DFT results

KAlSnS4 (I-4) by r2SCAN+rVV10 shifted to the HSE06 gap => onset of direct absorption at 1 per μm 4.13 eV, computed onset above band gap 0.11 eV, onset of direct absorption at 10 per μm 4.28 eV, direct absorption at 589 nm 0.00 per μm, efficiency of an ideal solar cell 0.5 μm thick by direct absorption 0.0 %
SnIn₂NiO₆ (R3, No. 146) by r2SCAN+U shifted to the HSE06 gap => onset of direct absorption at 1 per μm 3.53 eV, computed onset above band gap 0.69 eV, onset of direct absorption at 10 per μm 4.32 eV, direct absorption at 589 nm 0.00 per μm, efficiency of an ideal solar cell 0.5 μm thick by direct absorption 1.7 %
CoPO₃F·3H₂O (P1̄, No. 2) by r2SCAN+U+rVV10 shifted to the HSE06 gap => onset of direct absorption at 1 per μm 5.77 eV, computed onset above band gap 1.11 eV, onset of direct absorption at 10 per μm 7.16 eV, direct absorption at 589 nm 0.00 per μm, efficiency of an ideal solar cell 0.5 μm thick by direct absorption 0.0 %
AlNa₂RbH₆ (R3, No. 146) by r2SCAN shifted to the HSE06 gap => onset of direct absorption at 1 per μm 4.54 eV, computed onset above band gap 0.87 eV, onset of direct absorption at 10 per μm 5.32 eV, direct absorption at 589 nm 0.00 per μm, efficiency of an ideal solar cell 0.5 μm thick by direct absorption 0.0 %
Cd₂Na₃Cl₇ (Cmc2₁, No. 36) by r2SCAN shifted to the HSE06 gap => onset of direct absorption at 1 per μm 4.83 eV, computed onset above band gap 0.27 eV, onset of direct absorption at 10 per μm 5.38 eV, direct absorption at 589 nm 0.00 per μm, efficiency of an ideal solar cell 0.5 μm thick by direct absorption 0.0 %
SrXe₃F₁₈P₂ (C2/m, No. 12) by r2SCAN+rVV10 shifted to the HSE06 gap => onset of direct absorption at 1 per μm 5.31 eV, computed onset above band gap 0.28 eV, onset of direct absorption at 10 per μm 6.76 eV, direct absorption at 589 nm 0.00 per μm, efficiency of an ideal solar cell 0.5 μm thick by direct absorption 0.0 %
SiH₂Cl₆ (C2/c, No. 15) by r2SCAN+rVV10 shifted to the HSE06 gap => onset of direct absorption at 1 per μm 7.23 eV, computed onset above band gap 0.20 eV, onset of direct absorption at 10 per μm 7.63 eV, direct absorption at 589 nm 0.00 per μm, efficiency of an ideal solar cell 0.5 μm thick by direct absorption 0.0 %
Tutton salt Tl₂Zn(SO₄)₂·6H₂O by r2SCAN shifted to the HSE06 gap => onset of direct absorption at 1 per μm 6.28 eV, computed onset above band gap 0.20 eV, onset of direct absorption at 10 per μm 6.62 eV, direct absorption at 589 nm 0.00 per μm, efficiency of an ideal solar cell 0.5 μm thick by direct absorption 0.0 %
Cs₂SeBr₂Cl₄ (I4/mmm, No. 139) by r2SCAN+rVV10 shifted to the HSE06 gap => onset of direct absorption at 1 per μm 3.12 eV, computed onset above band gap 0.40 eV, onset of direct absorption at 10 per μm 3.19 eV, direct absorption at 589 nm 0.00 per μm, efficiency of an ideal solar cell 0.5 μm thick by direct absorption 2.8 %
ordered Cs₀.₅Rb₀.₅BH₄ (R3̄m, No. 166) by r2SCAN shifted to the HSE06 gap => onset of direct absorption at 1 per μm 7.02 eV, computed onset above band gap 0.14 eV, onset of direct absorption at 10 per μm 7.27 eV, direct absorption at 589 nm 0.00 per μm, efficiency of an ideal solar cell 0.5 μm thick by direct absorption 0.0 %
FeAgTlBr₄ (I4̄, No. 82) by r2SCAN+U+rVV10 shifted to the HSE06 gap => onset of direct absorption at 1 per μm 3.58 eV, computed onset above band gap 0.15 eV, onset of direct absorption at 10 per μm 4.91 eV, direct absorption at 589 nm 0.00 per μm, efficiency of an ideal solar cell 0.5 μm thick by direct absorption 0.8 %
Cs3HClF (P21/m) by r2SCAN+rVV10 shifted to the HSE06 gap => onset of direct absorption at 1 per μm 4.36 eV, computed onset above band gap 0.09 eV, onset of direct absorption at 10 per μm 4.55 eV, direct absorption at 589 nm 0.00 per μm, efficiency of an ideal solar cell 0.5 μm thick by direct absorption 0.0 %
Ta₂Zn₂O₇ (C2/m, No. 12) by r2SCAN shifted to the HSE06 gap => onset of direct absorption at 1 per μm 5.48 eV, computed onset above band gap 0.34 eV, onset of direct absorption at 10 per μm 5.63 eV, direct absorption at 589 nm 0.00 per μm, efficiency of an ideal solar cell 0.5 μm thick by direct absorption 0.0 %
TmPbCsBr₆ (P312, No. 149) by r2SCAN+rVV10 shifted to the HSE06 gap (remark: 4f levels left out) => onset of direct absorption at 1 per μm 4.94 eV, computed onset above band gap 0.01 eV, onset of direct absorption at 10 per μm 5.04 eV, direct absorption at 589 nm 0.00 per μm, efficiency of an ideal solar cell 0.5 μm thick by direct absorption 0.0 %
Cr₂BaTl₂O₈ (R3̄m, No. 166) by r2SCAN shifted to the HSE06 gap => onset of direct absorption at 1 per μm 3.59 eV, computed onset above band gap 0.04 eV, onset of direct absorption at 10 per μm 3.69 eV, direct absorption at 589 nm 0.00 per μm, efficiency of an ideal solar cell 0.5 μm thick by direct absorption 0.9 %
CsNS₂O₄F₂ (P2₁/c, No. 14) by r2SCAN shifted to the HSE06 gap => onset of direct absorption at 1 per μm 8.13 eV, computed onset above band gap 0.49 eV, onset of direct absorption at 10 per μm 8.18 eV, direct absorption at 589 nm 0.00 per μm, efficiency of an ideal solar cell 0.5 μm thick by direct absorption 0.0 %
ThRbBS₄ (P2₁/m, No. 11) by r2SCAN shifted to the HSE06 gap => onset of direct absorption at 1 per μm 3.43 eV, computed onset above band gap 0.24 eV, onset of direct absorption at 10 per μm 3.90 eV, direct absorption at 589 nm 0.00 per μm, efficiency of an ideal solar cell 0.5 μm thick by direct absorption 1.3 %
Al₃LiFr₂F₁₂ (R3̄m, No. 166) by r2SCAN shifted to the HSE06 gap => onset of direct absorption at 1 per μm 9.30 eV, computed onset above band gap 0.02 eV, onset of direct absorption at 10 per μm 10.31 eV, direct absorption at 589 nm 0.00 per μm, efficiency of an ideal solar cell 0.5 μm thick by direct absorption 0.0 %
Sm₂C₃N₆ (C2/m, No. 12) by r2SCAN shifted to the HSE06 gap (remark: 4f levels left out) => onset of direct absorption at 1 per μm 3.72 eV, computed onset above band gap 0.15 eV, onset of direct absorption at 10 per μm 4.71 eV, direct absorption at 589 nm 0.00 per μm, efficiency of an ideal solar cell 0.5 μm thick by direct absorption 0.5 %
RbKF2 (R-3m) by r2SCAN shifted to the HSE06 gap => onset of direct absorption at 1 per μm 7.99 eV, computed onset above band gap 0.03 eV, onset of direct absorption at 10 per μm 8.85 eV, direct absorption at 589 nm 0.00 per μm, efficiency of an ideal solar cell 0.5 μm thick by direct absorption 0.0 %
alpha-MoNiO₄ by r2SCAN+U shifted to the HSE06 gap => onset of direct absorption at 1 per μm 4.26 eV, computed onset above band gap 0.19 eV, onset of direct absorption at 10 per μm 4.50 eV, direct absorption at 589 nm 0.00 per μm, efficiency of an ideal solar cell 0.5 μm thick by direct absorption 0.0 %
ThCsSe₂Cl (P2₁/m, No. 11) by r2SCAN+rVV10 shifted to the HSE06 gap => onset of direct absorption at 1 per μm 3.39 eV, computed onset above band gap 0.25 eV, onset of direct absorption at 10 per μm 3.67 eV, direct absorption at 589 nm 0.00 per μm, efficiency of an ideal solar cell 0.5 μm thick by direct absorption 1.5 %
Li6Zr2O7 (C2/c) by r2SCAN shifted to the HSE06 gap => onset of direct absorption at 1 per μm 5.98 eV, computed onset above band gap 0.28 eV, onset of direct absorption at 10 per μm 6.36 eV, direct absorption at 589 nm 0.00 per μm, efficiency of an ideal solar cell 0.5 μm thick by direct absorption 0.0 %
Rb₂ZrP₂O₈ (P3̄, No. 147) by r2SCAN shifted to the HSE06 gap => onset of direct absorption at 1 per μm 6.49 eV, computed onset above band gap 0.10 eV, onset of direct absorption at 10 per μm 6.56 eV, direct absorption at 589 nm 0.00 per μm, efficiency of an ideal solar cell 0.5 μm thick by direct absorption 0.0 %